Simulation summary

Within DFT (r2SCAN), the (101) orthorhombic IrYSi surface (Pnma) is found to have a surface formation energy of 1.31 J/m2.
the (001) monoclinic Ta2FeS6 surface (Cm) (without spin polarization) was studied in DFT (r2SCAN), where its surface formation energy equals 0.04 J/m2.
Within DFT (r2SCAN), the (103) surface of ErMn2Ge2 (I4/mmm) is found to have a surface formation energy of 1.02 J/m2.
The (01-18) surface of Pb4SeS3 (R-3m) was studied in DFT (r2SCAN), where its surface formation energy equals 0.24 J/m2.
the (111) orthorhombic Zn3Ni2Y4 surface (Cmmm) (without spin polarization) was studied in DFT (r2SCAN), where its surface formation energy equals 1.21 J/m2.
the (001) tetragonal Ta3ZrC4 surface (I4/mmm) was studied in DFT (r2SCAN), where its surface formation energy equals 1.68 J/m2.
The (331) surface of antifluorite Li2S (Fm-3m) was studied in r2SCAN+rVV10, where its surface formation energy equals 0.62 J/m2.
the (112) orthorhombic GaCuMn surface (Imma) was studied in DFT (r2SCAN), where its surface formation energy equals 1.43 J/m2.
Within DFT (r2SCAN), the (001) orthorhombic Ru4Ta3Mg surface (Pmmm) is found to have a surface formation energy of 2.12 J/m2.
Within r2SCAN+rVV10, the (11-20) rhombohedral InCdSbTe surface (R3m) is found to have a surface formation energy of 0.46 J/m2.
Within DFT (PBEsol), the (510) monoclinic Sn4Ni3 surface (C2/m) (without spin polarization) is found to have a surface formation energy of 1.15 J/m2.
The (210) surface of Cu2B2Te3S (C2) was studied in DFT (r2SCAN), where its surface formation energy equals 0.36 J/m2.
Within DFT (PBEsol), the (100) cubic Mn3Nb3C surface (Fd-3m) is found to have a surface formation energy of 3.37 J/m2.
Within DFT (r2SCAN), the (0001) trigonal Ca2SrSb2 surface (P-3m1) is found to have a surface formation energy of 0.50 J/m2.
the (102) orthorhombic Ga6Cr2Zr3 surface (Pmmn) was studied in DFT (r2SCAN), where its surface formation energy equals 1.61 J/m2.
Within r2SCAN+rVV10, the (01-12) rhombohedral CdPb3Se4 surface (R-3m) is found to have a surface formation energy of 0.54 J/m2.
the (001) tetragonal YLiAsH surface (P4/nmm) was studied in r2SCAN+rVV10, where its surface formation energy equals 0.58 J/m2.
the (10-13) hexagonal AlNi2Th surface (P63/mmc) (without spin polarization) was studied in DFT (r2SCAN), where its surface formation energy equals 1.54 J/m2.
Within DFT (r2SCAN), the (310) zircon-type yttrium arsenate surface is found to have a surface formation energy of 0.88 J/m2.
Within r2SCAN+rVV10, the (101) surface of Hf15SiO32 (P1) is found to have a surface formation energy of 1.48 J/m2.
Within r2SCAN+rVV10, the (10-11) hexagonal calcium monophosphide surface (P-62m) (remark: may be polar) is found to have a surface formation energy of 1.09 J/m2.
The (011) surface of SiSe (Pnma) was studied in DFT (r2SCAN), where its surface formation energy equals 0.03 J/m2.
the (211) B2 nickel monoaluminide surface (without spin polarization) was studied in DFT (r2SCAN), where its surface formation energy equals 2.07 J/m2.
the (20-21) hexagonal IrMn3 surface (P63/mmc) was studied in DFT (r2SCAN), where its surface formation energy equals 1.95 J/m2.
the (331) cubic AlCoDy4 surface (F-43m) was studied in DFT (r2SCAN), where its surface formation energy equals 1.26 J/m2.
the (310) B2 ZnZr surface was studied in DFT (r2SCAN), where its surface formation energy equals 2.02 J/m2.
the (31-1) monoclinic Pd7Mn3 surface (C2/m) was studied in DFT (r2SCAN), where its surface formation energy equals 1.76 J/m2.
Within r2SCAN+rVV10, the (101) triclinic C12H7O3F surface (P-1) is found to have a surface formation energy of 0.17 J/m2.
The (0001) surface of Sc3Ni8Ag (R3m) was studied in DFT (r2SCAN), where its surface formation energy equals 1.81 J/m2.
Within DFT (r2SCAN), the (11-20) trigonal ZnMg2P2 surface (P3m1) is found to have a surface formation energy of 0.88 J/m2.
Within r2SCAN+rVV10, the (100) tetragonal Hg2GeSe4 surface (I-4) is found to have a surface formation energy of 0.56 J/m2.
The (103) surface of Mn2Rh (I4/mmm) was studied in DFT (r2SCAN), where its surface formation energy equals 2.01 J/m2.